Simulation summary

crystal; space group; case; method; remark; result; expt.
ZnCd2F6; Immm, no. 71; P = 12 GPa; rev-vdW-DF2; -; mean electron mass 0.38 m_e; -
barium calcium tungstate; I4/m, no. 87; ε_biax = -4.5% in the (110) plane, all other strains zero; vdW-DF; doubtful; mean electron mass 0.87 m_e; -
Ti5SnN8; R-3m, no. 166; -; DFT (LDA); doubtful: it includes the strain energy of another functional's geometry; energy of formation -1.29 eV/atom; -
Cd2Al; I4/mmm, no. 139; -; DFT-PBEsol; -; "density 6.890 g/cm³; lattice constant a 3.852 Å; mean distance from the Cd site to its 14 nearest neighbours 3.230 Å"; -
Be12Hf; I4/mmm; -; DFT-PBEsol; -; density of states within about 0.4 eV of the Fermi level 0.192 states/eV per atom; -
beta-tin monosulfide; Cmcm, no. 63; uniaxial strain ε = -1.2% along [001]; mBJ; -; hole mass (harmonic mean over directions) 0.145 m_e; unstrained SnS (orthorhombic, Pnma): hole mass = 0.95 m_e (density-of-states)
In2Mg2O5; P63/mmc, no. 194; -; DFT (r2SCAN); -; volume 13.0 Å³/atom; -
Al4AsPSb2; Pm, no. 6; Pm configuration, 46% heteroatomic pairs; HSE06@PBE; -; computed band gap 1.28 eV; -